{"compound": "B₄Ta₃(010) surface", "space_group": "Immm, #71", "system": "4.9 Å thick film", "method": "DFT-PBEsol", "average distance from each atom to its closest neighbor [Å]": 2.022, "slab thickness between the outermost nuclei [Å]": 3.231, "separation of the closest pair of atoms [Å]": 1.774}
{"compound": "Ge₄Si₂Ta₃(001) surface", "space_group": "C222, #21", "system": "6.7 Å thick film", "method": "DFT-PBEsol", "average distance from each atom to its closest neighbor [Å]": 2.630, "slab thickness between the outermost nuclei [Å]": 4.670, "separation of the closest pair of atoms [Å]": 2.533}
{"compound": "rock-salt NaBr", "space_group": "Fm-3m", "system": "(110) surface, 4.2 Å film", "method": "DFT-PBEsol", "average distance from each atom to its closest neighbor [Å]": 2.788, "slab thickness between the outermost nuclei [Å]": 2.260, "separation of the closest pair of atoms [Å]": 2.788}
{"compound": "AgAl₂Co", "system": "thin film exposing the (110) face, thickness ≈ 8 Å, indices referred to the ordered cell, In substituted for the outermost Al", "method": "DFT-PBEsol", "average distance from each atom to its closest neighbor [Å]": 2.518, "thickness d from the bottommost to the topmost atom [Å]": 6.912, "substituent–host NN distance in the slab [Å]": 2.565}